Calculated properties

Within DD-PBE0, H interstitial in amorphous In-Ga-Mg-O (In:Ga:Mg = 1:1:1) (remark: a learned potential made the glass; not checked against measurements) is found to have a standard deviation over sites of the transition level (+1/-1, counting only the hydride at -1) of 0.17 eV. an O vacancy holding two H in amorphous Ga-Zn oxide (Ga:Zn = 1:5) was studied in DD-PBE0 (remark: a learned potential made the glass; not checked against measurements), where its standard deviation over sites of the transition level (+2/0) equals 0.33 eV and its standard deviation over sites of the transition level (+2/0, after any downhill hop at each charge) equals 0.32 eV. Within HSE06, H interstitial in amorphous Ga-Sn-Zn-O (Ga:Sn:Zn = 1:2:4) (remark: a learned potential made the glass; not checked against measurements; the RPA puts such levels lower in energy) is found to have a standard deviation over sites of the transition level (+1/-1) of 0.25 eV, a standard deviation over sites of the transition level (+1/-1, after any downhill hop at each charge) of 0.25 eV and a standard deviation over sites of the transition level (+1/-1, counting only the hydride at -1) of 0.18 eV. Within r²SCAN, a-SnO2 containing one V_O (remark: a learned potential made the glass; not checked against measurements; the RPA puts such levels lower in energy; some of its traps are shallow in r2SCAN, and may ionise in a larger cell; at some sites another trap is over 1 eV lower) is found to have a standard deviation over sites of the transition level (+2/0) of 0.60 eV, a standard deviation over sites of the transition level (+2/0, after any downhill hop at each charge) of 0.54 eV and a standard deviation over sites of the transition level (+2/0, with both charges kept at one site) of 0.52 eV. Within r²SCAN, an H at an O vacancy site in amorphous In Sn oxide with In and Sn in the atomic ratio 9:1 (remark: a learned potential made the glass; not checked against measurements; the RPA puts such levels lower in energy; some of its traps are shallow in r2SCAN, and may ionise in a larger cell; leaves out sites that trap nothing; at some sites another trap is over 1 eV lower) is found to have a standard deviation over sites of the transition level (+1/-1) of 0.48 eV and a standard deviation over sites of the transition level (+1/-1, after any downhill hop at each charge) of 0.53 eV. oxygen interstitial (O_i) in amorphous Ga2O3 was studied in r²SCAN (remark: a learned potential made the glass; not checked against measurements, and a related check on crystals missed), where its standard deviation over sites of the transition level (0/-2) equals 0.18 eV and its standard deviation over sites of the transition level above valence band (0/-2) equals 0.20 eV. one Cl atom replacing one O atom in amorphous In-Ga oxide (In:Ga atomic ratio 1:1) was studied in r²SCAN (remark: a learned potential made the glass; not checked against measurements; some of its traps are shallow in r2SCAN, and may ionise in a larger cell), where its standard deviation over sites of the transition level (+1/-1) equals 0.30 eV. H interstitial in amorphous In-Sn-Zn-O (In:Sn:Zn = 4:1:1) was studied in DD-PBE0 (remark: a learned potential made the glass; not checked against measurements; some of its traps are shallow in r2SCAN, and may ionise in a larger cell), where its standard deviation over sites of the transition level (+1/-1) equals 0.25 eV and its standard deviation over sites of the transition level (+1/-1, after any downhill hop at each charge) equals 0.26 eV.